Computed values

* monoclinic Ni4ZrSrP4 [C2/m, no. 12], -1.5% equibiaxial strain in (100), other strain components zero: PBEsol density of states within about 0.2 eV of the Fermi energy 0.314 states/eV per atom, strain energy per atom 6.952 meV per atom, direction-averaged in-plane stress σip (positive for tension) -5.683 GPa
* rhombohedral In5Sb3Bi2 [R3m, no. 160]: PBE cell length a 4.753 Å, c-axis length 58.21 Å, mass per unit volume 5.936 g/cc, mean NN distance 2.897 Å
* 9R lithium [R-3m, no. 166], +2% uniaxial strain parallel to [0001]: PBEsol wavenumber of the lowest-lying optical phonon at the Brillouin zone centre (negative if imaginary) 84.89 cm⁻¹
* WTiO4 [Cmmm], +3.6% shear strain between [100] and [010]: PET-OMAD-S (machine-learned potential) strain energy per atom 1.565 meV per atom, shear stress τ 1.440 GPa
* orthorhombic TiZr3Se8 [Pmm2, no. 25]: LDA (remark: doubtful: the gap is so narrow that the bands may be inverted) hole effective mass mh* harmonically averaged over directions 0.237 m_0
* rhombohedral TiSnPb2O6 [R3m, no. 160]: PBEsol volume per atom 13.0 Å3/atom
* monoclinic InScN2 [C2/m, no. 12], [001], [010] shear strain component = +1.5%: PBEsol total (electronic + ionic) dielectric constant 47.0
* monoclinic Ni3Co3MoTa [Pm, no. 6]: PBEsol (remark: doubtful: it includes the strain energy of another functional's geometry) formation energy per atom -0.20 eV/atom